DFT results

We ran harmonic transition-state theory on RPBE//rev-vdW-DF2 on the reaction Mo((CH3)3CN)2(N(CH3)2)2* → Mo(CH3C(CH2)(CH3)N)((CH3)3CN)(N(CH3)2)2* + H* on Mo(110) precovered with 4.6 NH per nm² (1.75 nm² cell) (remark: may be too fast, as any rise to the separated fragments isn't counted; the reactant is unbound in this method, so this means little) and found that its lg(k_fwd/s⁻¹) at 200 °C is 4.9, its lg(k_fwd/s⁻¹) at 300 °C is 6.3 and its lg(k_fwd/s⁻¹) at 400 °C is 7.3.

We ran harmonic transition-state theory on r2SCAN+rVV10//rev-vdW-DF2 on the reaction Ir(MeCp)(cod)* + H* → Ir(cod)* + MeCpH* on Ir(111) (MeCpH: 1-methylcyclopentadiene, cod: 1,5-cyclooctadiene) (remark: the same calculation in rev-vdW-DF2 missed its lab check on barriers; the saddle is only one stage's, and another may be higher; DFT didn't follow the whole path) and found that its log10(k_f/s⁻¹) at 200 °C, per site at unit coverages is 3.5, its log10(k_f/s⁻¹) at 300 °C, per site at unit coverages is 5.1, its log10(k_f/s⁻¹) at 400 °C, per site at unit coverages is 6.2 and its log10 of the reverse rate constant in s⁻¹ at 300 °C, per site at unit coverages is -16.4.

We ran harmonic transition-state theory on r2SCAN+rVV10//rev-vdW-DF2 on the reaction CH2CHCO* → CHCHCO* + H* on Ru(0001) (remark: the same calculation in rev-vdW-DF2 missed its lab check on barriers) and found that its lg(k_fwd/s⁻¹) at 200 °C is 12.0, its lg(k_fwd/s⁻¹) at 300 °C is 12.2, its lg(k_fwd/s⁻¹) at 400 °C is 12.3 and its log10 of the reverse rate constant in s⁻¹ at 300 °C, per site at unit coverages is 7.8.

We ran harmonic transition-state theory on RPBE//rev-vdW-DF2 on the dissociation of Rh(hfac)(CO)* into Rh(CO)* and hfac* on Rh(211) (hfac: hexafluoroacetylacetonate) and found that its lg(k_fwd/s⁻¹) at 200 °C is 1.0, its lg(k_fwd/s⁻¹) at 300 °C is 2.9, its lg(k_fwd/s⁻¹) at 400 °C is 4.3 and its log10 of the reverse rate constant in s⁻¹ at 300 °C, per site at unit coverages is 7.0.

We ran harmonic transition-state theory on optB88-vdW//rev-vdW-DF2 on the dissociation of adsorbed Ni(CH3C(O)CC(CH3)O) into adsorbed Ni and adsorbed CH3C(O)CC(CH3)O on Al/Ni-terminated NiAl(110) (remark: the same calculation in rev-vdW-DF2 missed its lab check on barriers; no saddle was found on the path) and found that its lg(k_fwd/s⁻¹) at 200 °C is 9.7, its lg(k_fwd/s⁻¹) at 300 °C is 10.4, its lg(k_fwd/s⁻¹) at 400 °C is 11.0 and its log10 of the reverse rate constant in s⁻¹ at 300 °C, per site at unit coverages is 11.6.

When SiH2N(CH3)2* → N(CH3)2* + SiH2* on the Si-terminated C49-TiSi2(021) surface (a < c < b) is calculated with harmonic transition-state theory on optB88-vdW//rev-vdW-DF2 (remark: the same calculation in rev-vdW-DF2 missed its lab check on barriers; no saddle was found on the path), the lg(k_fwd/s⁻¹) at 200 °C is 12.5, the lg(k_fwd/s⁻¹) at 300 °C is 13.0, the lg(k_fwd/s⁻¹) at 400 °C is 13.1 and the log10 of the reverse rate constant in s⁻¹ at 300 °C, per site at unit coverages is 9.7.